The 119Sn Mössbauer spectrum of Ca2MgSn2 [P4/mbm] was studied in r2SCAN, where its isomer shift against CaSnO3 or SnO2 (Sn) equals 1.99 mm/s, its quadrupole splitting (Sn) equals 1.43 mm/s, its field gradient Vzz (Sn) equals -16.5 ×10²¹ V/m² and its field gradient's asymmetry (Sn) equals 0.52.
The 119Sn Mössbauer spectrum of Hf2ZrSn [P4/mmm] was studied in r2SCAN, where its isomer shift against CaSnO3 or SnO2 (Sn) equals 1.40 mm/s, its quadrupole splitting (Sn) equals -0.12 mm/s, its field gradient Vzz (Sn) equals 1.46 ×10²¹ V/m² and its field gradient's asymmetry (Sn) equals 0.00.
Within r2SCAN+rVV10, the 119Sn Mössbauer spectrum of SnSbF5 [Pbcm] is found to have an isomer shift against CaSnO3 or SnO2 (Sn) of 3.94 mm/s, a quadrupole splitting (Sn) of 1.40 mm/s, a field gradient Vzz (Sn) of -16.9 ×10²¹ V/m² and a field gradient's asymmetry (Sn) of 0.07.
Within r2SCAN, the 119Sn Mössbauer spectrum of YCo4Sn2Ge4 [I-42m] is found to have an isomer shift against CaSnO3 or SnO2 (Sn) of 1.81 mm/s, a quadrupole splitting (Sn) of -2.16 mm/s, a field gradient Vzz (Sn) of 26.1 ×10²¹ V/m² and a field gradient's asymmetry (Sn) of 0.00.
The 119Sn Mössbauer spectrum of KLiSnF6 [P-31c] was studied in r2SCAN, where its isomer shift against CaSnO3 or SnO2 (Sn) equals -0.25 mm/s, its quadrupole splitting (Sn) equals -0.18 mm/s, its field gradient Vzz (Sn) equals 2.12 ×10²¹ V/m² and its field gradient's asymmetry (Sn) equals 0.00.
Within r2SCAN, the 119Sn Mössbauer spectrum of NiSc2SnO6 [R3] is found to have an isomer shift against CaSnO3 or SnO2 (Sn) of 0.22 mm/s, a quadrupole splitting (Sn) of -0.19 mm/s, a field gradient Vzz (Sn) of 2.26 ×10²¹ V/m² and a field gradient's asymmetry (Sn) of 0.00.
Within r2SCAN, the 119Sn Mössbauer spectrum of Pd4Pt4Sn [I4/mmm] is found to have an isomer shift against CaSnO3 or SnO2 (Sn) of 1.25 mm/s, a quadrupole splitting (Sn) of -0.17 mm/s, a field gradient Vzz (Sn) of 2.06 ×10²¹ V/m² and a field gradient's asymmetry (Sn) of 0.00.
Within r2SCAN, the 119Sn Mössbauer spectrum of Ca2Lu2Sn2O [I4/mmm] is found to have an isomer shift against CaSnO3 or SnO2 (Sn) of 1.74 mm/s, a quadrupole splitting (Sn) of 0.23 mm/s, a field gradient Vzz (Sn) of -2.79 ×10²¹ V/m² and a field gradient's asymmetry (Sn) of 0.00.
The 119Sn Mössbauer spectrum of Sr2Ir4SnGe3 [P-4m2] was studied in r2SCAN, where its isomer shift against CaSnO3 or SnO2 (Sn) equals 1.62 mm/s, its quadrupole splitting (Sn) equals 0.95 mm/s, its field gradient Vzz (Sn) equals -11.4 ×10²¹ V/m² and its field gradient's asymmetry (Sn) equals 0.00.
Within r2SCAN+rVV10, the 119Sn Mössbauer spectrum of BaSnSb2 [I4/mcm] is found to have an isomer shift against CaSnO3 or SnO2 (Sn) of 2.05 mm/s, a quadrupole splitting (Sn) of 0.04 mm/s, a field gradient Vzz (Sn) of -0.52 ×10²¹ V/m² and a field gradient's asymmetry (Sn) of 0.00.
The 119Sn Mössbauer spectrum of KSn2I6 [C2/m] was studied in r2SCAN+rVV10, where its isomer shift against CaSnO3 or SnO2 (Sn) equals 3.08 mm/s, its quadrupole splitting (Sn) equals 0.36 mm/s, its field gradient Vzz (Sn) equals -4.22 ×10²¹ V/m² and its field gradient's asymmetry (Sn) equals 0.37.
Within r2SCAN, the 119Sn Mössbauer spectrum of Sc2Co2Sn [Cmmm] is found to have an isomer shift against CaSnO3 or SnO2 (Sn) of 1.83 mm/s, a quadrupole splitting (Sn) of 1.50 mm/s, a field gradient Vzz (Sn) of -17.8 ×10²¹ V/m² and a field gradient's asymmetry (Sn) of 0.30.
The 119Sn Mössbauer spectrum of Hf3Pt12Sn [P4/mmm] was studied in r2SCAN, where its isomer shift against CaSnO3 or SnO2 (Sn) equals 1.45 mm/s, its quadrupole splitting (Sn) equals -0.21 mm/s, its field gradient Vzz (Sn) equals 2.52 ×10²¹ V/m² and its field gradient's asymmetry (Sn) equals 0.00.
Within r2SCAN, the 119Sn Mössbauer spectrum of Sc4SnO [C2/c] is found to have an isomer shift against CaSnO3 or SnO2 (Sn) of 1.88 mm/s, a quadrupole splitting (Sn) of -2.01 mm/s, a field gradient Vzz (Sn) of 24.0 ×10²¹ V/m² and a field gradient's asymmetry (Sn) of 0.22.
The 119Sn Mössbauer spectrum of GaSnCl3 [R-3] was studied in r2SCAN+rVV10, where its isomer shift against CaSnO3 or SnO2 (Sn) equals 3.77 mm/s, its quadrupole splitting (Sn) equals 1.16 mm/s, its field gradient Vzz (Sn) equals -14.0 ×10²¹ V/m² and its field gradient's asymmetry (Sn) equals 0.00.
Within r2SCAN, the 119Sn Mössbauer spectrum of LaNi2SnSb [P4/nmm] is found to have an isomer shift against CaSnO3 or SnO2 (Sn) of 1.68 mm/s, a quadrupole splitting (Sn) of -0.12 mm/s, a field gradient Vzz (Sn) of 1.42 ×10²¹ V/m² and a field gradient's asymmetry (Sn) of 0.00.
Within r2SCAN, the 119Sn Mössbauer spectrum of Ca5Pt2Sn [I4/mcm] is found to have an isomer shift against CaSnO3 or SnO2 (Sn) of 1.92 mm/s, a quadrupole splitting (Sn) of -0.12 mm/s, a field gradient Vzz (Sn) of 1.39 ×10²¹ V/m² and a field gradient's asymmetry (Sn) of 0.00.
Within r2SCAN, the 119Sn Mössbauer spectrum of Zr4SnC3 [P63/mmc] is found to have an isomer shift against CaSnO3 or SnO2 (Sn) of 2.07 mm/s, a quadrupole splitting (Sn) of 2.57 mm/s, a field gradient Vzz (Sn) of -31.0 ×10²¹ V/m² and a field gradient's asymmetry (Sn) of 0.00.
Within r2SCAN, the 119Sn Mössbauer spectrum of ScCoSn4 [I4/mcm] is found to have an isomer shift against CaSnO3 or SnO2 (Sn) of 2.18 mm/s, a quadrupole splitting (Sn) of -0.81 mm/s, a field gradient Vzz (Sn) of 8.69 ×10²¹ V/m² and a field gradient's asymmetry (Sn) of 0.91.
The 119Sn Mössbauer spectrum of Sr2PbO4-type cadmium orthostannate was studied in r2SCAN, where its isomer shift against CaSnO3 or SnO2 (Sn) equals 0.25 mm/s, its quadrupole splitting (Sn) equals -0.85 mm/s, its field gradient Vzz (Sn) equals 9.23 ×10²¹ V/m² and its field gradient's asymmetry (Sn) equals 0.84.
The 119Sn Mössbauer spectrum of Ag3Au3Sn2 [C2/m] was studied in r2SCAN, where its isomer shift against CaSnO3 or SnO2 (Sn) equals 2.44 mm/s, its quadrupole splitting (Sn) equals 0.87 mm/s, its field gradient Vzz (Sn) equals -10.5 ×10²¹ V/m² and its field gradient's asymmetry (Sn) equals 0.04.
The 119Sn Mössbauer spectrum of LaCuSnSeS2 [Cmcm] was studied in r2SCAN, where its isomer shift against CaSnO3 or SnO2 (Sn) equals 4.01 mm/s, its quadrupole splitting (Sn) equals 0.28 mm/s, its field gradient Vzz (Sn) equals 2.89 ×10²¹ V/m² and its field gradient's asymmetry (Sn) equals 0.98.
The 119Sn Mössbauer spectrum of Li2PbSnCl8 [P-1] was studied in r2SCAN+rVV10, where its isomer shift against CaSnO3 or SnO2 (Sn) equals 0.71 mm/s, its quadrupole splitting (Sn) equals -0.89 mm/s, its field gradient Vzz (Sn) equals 10.5 ×10²¹ V/m² and its field gradient's asymmetry (Sn) equals 0.43.